Compound  Space group  Method  Theoretical bandgap [eV]
As4Se7  P-1  DFT-LDA  0.00